Calculated properties

| Compound | Symmetry | Case | Functional | Remark | Result |
|---|---|---|---|---|---|
| decomposition CH<sub>3</sub>NH* → CH<sub>3</sub>N* + H* over Al-terminated γ-TiAl(110) | - | - | RPBE//rev-vdW-DF2 | not checked against measurements | reaction energy at infinite separation of the adsorbed species -0.21 eV |
| IGZO (ZnInGaO<sub>4</sub>) | No. 160 | point defect Li<sub>i</sub>, orientationally averaged, ordered configuration, 1×10²⁰ cm⁻³ defects in the +1 charge state, without scattering by free carriers | HSE06 (partly with r2SCAN force constants) + T-matrix and Boltzmann transport | the same calculation in r2SCAN missed its lab check on dopants that give free carriers; the defect's scattering is probably a little low; the real, disordered material conducts heat much less well | LTC at 300 K with the defect modelled as massless and altering only the interatomic force constants 22.4 W/m-K |
| V_O near an interface of Hf<sub>0.5</sub>Zr<sub>0.5</sub>O<sub>2</sub>/SiO<sub>2</sub>/Si(001) | - | 0.1 Å into the amorphous SiO2 from interface 3, the second interface of SiO2 with Hf0.5Zr0.5O2, at a site bonded to 2 Hf + 1 Zr | TASK | one site in one model; shallow levels aren't counted | thermodynamically stable charge state with the Fermi level at the Si valence band maximum 1 e; stable charge state at the Si CBM 0.00 e |
| alpha-quartz silicon(IV) oxide | - | point defect Os<sub>Si</sub>, charge +1, spin 1/2, about C2 symmetry, nucleus: Si with 4 O at 1.59 to 1.67 Å, 3.15 Å from the atom with the most spin, mean of 2 alike | DD-PBE0 on HSE06 geometries | the isotropic part lacks core polarization | isotropic ²⁹Si hyperfine parameter A<sub>iso</sub> -10.8 MHz; b(²⁹Si) (A∥ = a + 2b) -1.47 MHz |
| the gas-phase dissociative electron attachment e⁻ + YO(OH) → Y(OH) + O⁻ | - | - | r2SCAN-D4//ωB97X-D3(BJ) | not checked against measurements | minimum energy thermochemically required for the reaction at 0 K 5.15 eV |
| amorphous In-Ga-O with In:Ga = 1:5 | - | In atom (neighbours O at 2.10, 2.11, 2.17, 2.18, 2.23 and 2.64 Å; nearest metal In at 3.24 Å; 3.74 Å from the defect) at an O vacancy holding one H (charge 0; as H on metal; the missing O was bonded to 1 In and 2 Ga; nearest metals Ga at 1.8 Å, Ga at 2.0 Å, In at 2.1 Å, Ga at 3.6 Å and Ga at 3.6 Å) | DFT (r2SCAN) | a learned potential made the glass; it may ionize in a larger cell; this form is never the stable one in HSE06 | s-orbital spin population in the atom's PAW sphere 0.004 electrons; l = 1 projected spin population in the atom's PAW augmentation sphere 0.002 electrons; d-projected spin population within the atomic PAW sphere 0.000 electrons |
| amorphous In-Ga-Zn oxide (In:Ga:Zn = 1:3:2) | - | O atom (bonded to 3 Ga; 3.12 Å from the defect) at an O vacancy holding one H (charge -1; as H on metal; the missing O was bonded to 2 Ga and 1 Zn; nearest metals Zn at 1.9 Å, Ga at 2.0 Å, Ga at 2.7 Å, Ga at 3.2 Å and In at 3.4 Å) | DFT (r2SCAN) | such values missed their lab check; a learned potential made the glass; metals trap two of the electrons, and in HSE06 such forms are almost never as stable as charge +1 | ¹⁷O NMR quadrupolar coupling parameter C_Q 5.11 MHz; quadrupolar asymmetry 0.14 |
| gas-phase dissociative electron attachment e⁻ + Hf(NMe2)3(OMe) → Hf(NMe2)3 + OCH3⁻ | - | - | B2GP-PLYP-D3(BJ)//ωB97X-D3(BJ) | not checked against measurements | minimum energy thermochemically required for the reaction at 0 K 3.86 eV |